{"formula": "PtMn2Ti", "sg": "#123", "case": "parallel spin configuration", "xc": "DFT-LDA", "magnetic moment [μ_B/atom]": 0.88}
{"formula": "FePt6Au", "sg": "P4/mmm", "xc": "WC", "magnetic moment [μ_B/atom]": 0.54}
{"formula": "β-O", "sg": "R-3m", "case": "+2% biaxial strain in the (0001) plane, other dimensions held", "xc": "HSE06+D3", "magnetic moment [μ_B/atom]": 1.00}
{"formula": "Co4NiAl3", "sg": "P4mm", "xc": "WC", "magnetic moment [μ_B/atom]": 0.60}
{"formula": "GaNiCo2", "sg": "#123", "xc": "DFT-LDA", "magnetic moment [μ_B/atom]": 0.66}
{"formula": "ZrTaCr2C4", "sg": "#10", "case": "using the Cr2TaNbC4 cell parameters", "xc": "vdW-DF2", "magnetic moment [μ_B/atom]": 0.42}
{"formula": "CuDyOSe", "sg": "#129", "case": "(100) plane strained biaxially by -0.75%", "xc": "mBEEF", "magnetic moment [μ_B/atom]": 1.24}
{"formula": "MnCuO2", "sg": "#2", "case": "[100] axis strained uniaxially by +1%", "xc": "WC", "magnetic moment [μ_B/atom]": 0.00}
{"formula": "PtCoMnHf", "sg": "#47", "case": "(001) plane strained biaxially by +1%", "xc": "WC", "magnetic moment [μ_B/atom]": 0.95}
{"formula": "BiPd9Fe2", "sg": "#139", "case": "I4/mmm configuration, 67% heteroatomic pairs", "xc": "GGA-PBEsol", "remark": "not the ground state", "magnetic moment [μ_B/atom]": 0.74}
{"formula": "Al2NiCo2Ru", "sg": "#156", "xc": "HSE03", "magnetic moment [μ_B/atom]": 0.49}
{"formula": "RhNiMnTa", "sg": "#119", "case": "using the TaMnIrRh cell parameters", "xc": "DFT-LDA", "magnetic moment [μ_B/atom]": 0.00}
{"formula": "NiInLi2F8", "sg": "#65", "xc": "TASK", "magnetic moment [μ_B/atom]": 0.25}
{"formula": "TiMnCo4", "sg": "F-43m", "xc": "MN15-L", "remark": "doubtful", "magnetic moment [μ_B/atom]": 1.57}
{"formula": "ReCuPb2O6", "sg": "#225", "xc": "r²SCAN", "magnetic moment [μ_B/atom]": 0.07}
{"formula": "In2NiIr2CrTi2", "sg": "#115", "xc": "BEEF-vdW", "magnetic moment [μ_B/atom]": 0.15}